Calculated properties

Task: estimate the r²SCAN+rVV10 result for acetic acid adsorbed on Ge(111), with one H on each top Ge atom (intact molecule, surface coverage 0.80 nm^-2).
Answer: distortion energy of the surface on adsorption 0.01 eV, adsorbate distortion energy 0.00 eV, interaction energy of the deformed adsorbate and surface -0.25 eV and nonlocal dispersion contribution to the adsorption energy -0.16 eV

Task: estimate the r²SCAN+rVV10 result for XeF2 adsorbed on GaN(0001), with OH on three in four of the top Ga atoms and H2O on the rest (coverage 0.95 per nm², intact) (remark: the slab has an unscreened polarization field; the surface is metastable, as it has a lower form; at best metastable, as a reacted form is lower in r2SCAN+rVV10).
Answer: distortion energy of the surface on adsorption 0.22 eV, adsorbate distortion energy 0.01 eV, interaction energy of the deformed adsorbate and surface -0.68 eV, nonlocal dispersion contribution to the adsorption energy -0.22 eV, ΔE_ZPE on adsorption 0.02 eV and largest harmonic wavenumber of the adsorbed species 511 1/cm